Compound & System & Method & Remark & Electron-impact TICS at 50 eV [Å²] & Electron-impact TICS at 70 eV [Å²] & Electron-impact TICS at 100 eV [Å²] & Electron-impact TICS at 200 eV [Å²] & Electron-impact TICS at 500 eV [Å²] & Electron-impact TICS at 1000 eV [Å²] \\
\hline
gaseous Sc(NMe2)3 & name: tris(dimethylamido)scandium & binary-encounter-Bethe (BEB) theory on Hartree-Fock orbitals with an ωB97M-V threshold & not checked against measurements & 25.6 & 27.2 & 26.6 & 21.2 & 12.5 & 7.58 \\